| compound | system | method | remark | result |
|---|---|---|---|---|
| Ga_i point defect near the interface of a-HfO2 on a-In3GaZn2O8 | 0.0 Å into the amorphous In3GaZn2O8 from interface 2, bonded to 4 O at charge +3, bonded to 1 Ga + 3 O at charge +1 | HISS | one site in one model; one charge is only metastable; the glass itself may hold the carrier; includes a wider rearrangement of the stack; not converged with the cell's size; the same calculation in HSE06 missed its lab check | trap energy ET − EV for the +3/+1 transition, with respect to the a-In3GaZn2O8 valence band 3.68 eV |
| aluminum on the indium site with added hydrogen near the interface of a-Al2O3 on a-In3GaZn2O8 | 0.1 Å into the amorphous Al2O3 from interface 1 | TASK | one site in one model; one charge is only metastable; the glass itself may hold the carrier; includes a wider rearrangement of the stack; the same calculation in HSE06 missed its lab check | trap energy ET − EV for the +2/+1 transition, with respect to the a-In3GaZn2O8 valence band -0.93 eV |